First-principles data

Calculations on W2TaTi (No. 164) with r²SCAN yield a length of lattice vector a of 4.537 Å and a lattice parameter c of 11.11 Å.

Calculations on an Al dopant on a Si site in PtTiSi (No. 62) (1/8 substitution) with PBEsol yield a length of lattice vector a of 6.309 Å, a cell length b of 3.789 Å, a lattice parameter c of 7.354 Å, a ⟨d⟩ from the doped site to its 9 NNs of 2.608 Å and a volume change per atom of 0.765 %.

Calculations on alpha-trimagnesium diantimonide with r²SCAN yield a length of lattice vector a of 4.568 Å and a lattice parameter c of 7.243 Å. Measurements on it find a = 4.573, c = 7.229 Å (D5_2).

With r²SCAN, we obtain for Zn2BeS3 (No. 156) a length of lattice vector a of 3.691 Å, a lattice parameter c of 9.077 Å, a mass density of 3.659 g/cm^3, an average nearest-neighbor distance ⟨d_NN⟩ of 2.216 Å and a minimum interatomic distance of 2.090 Å.